Computed values

BeZnSeTe in Pmm2 / optPBE-vdW / theoretical max. energy gap near EF: 1.465 eV / theoretical E_LUMO − E_HOMO: 1.465 eV
MgAg4Al2 in R-3m / r2SCAN / electronic DOS in a window of about ±0.2 eV centered on the Fermi energy: 0.262 states/eV per atom
Hf4PtS10 in C2/m / r2SCAN+rVV10 (remark: doubtful) / CBM effective mass: 0.95 mₑ
GdSI in #59 / rVV10+SOC / largest single-site spin moment (m_max): 6.716 μB / magnitude of the largest atomic orbital magnetic moment: 0.047 μB
rhenium ditelluride (ReTe2) in #2, nanosheet, 1-layer slab / HSE06+D3 / cleaving energy: 0.31 J/m^2
Ti-Ir-Co compound TiIrCo2 in #123, Zr_Ti center, 1 of 8 replaced / r2SCAN+SOC / electronic DOS in a window of about ±0.4 eV centered on the Fermi energy: 0.995 states/eV per atom
Nb-Ir compound NbIr, film with its surfaces parallel to the (001) planes, approx. thickness 10 Å, Hf instead of the outermost Nb / r2SCAN / electronic DOS in a window of about ±0.2 eV centered on the Fermi energy: 0.643 states/eV per atom
SrAl2H2 (strontium aluminum hydride) in #164 / HSE06 / theoretical Eg: 0.00 eV
Sc6Te2Se in #12, neutral Se_i center, 27-atom host supercell / r2SCAN / electronic DOS in a window of about ±0.4 eV centered on the Fermi energy: 0.721 states/eV per atom
Na2LaBiTe4 (sodium lanthanum bismuth telluride) in #10, neutral Bi_i center, 32-atom host supercell / PBEsol (remark: doubtful: the moment doesn't fit the electron count, so bands are partly filled on this k-mesh) / net spin magnetization integrated over the cell: 0.666 μB / largest single-site spin moment (m_max): 0.132 μB
ZnAl4GeN6 in #8, neutral Zn_Al center (site 2 of 2), 36-atom simulation cell, with respect to the elemental phases / WC (remark: doubtful: it includes the strain energy of another functional's geometry) / energy of formation: 4.34 eV
Hf-Ir-Au-Al compound Hf3IrAu2Al3 in #189, (10-10) slab, d_slab = 17.3 Å / HSE06 / electronic DOS in a window of about ±0.2 eV centered on the Fermi energy: 0.358 states/eV per atom